DFT results

r²SCAN gives ZnGeTeO<sub>6</sub> (P312) a density of 6.19 g/cm³, an energy above competing phases of 7 meV/atom and a cohesive energy of 4.17 eV/atom.